Calculations on a two-dimensional structure of HfS3 [P21/m] (2L) with PBE+D3(BJ) yield a mean distance to the nearest neighbour of 2.343 Å, a height between the outermost atoms of 14.74 Å and a mean spacing of the layers of 8.854 Å.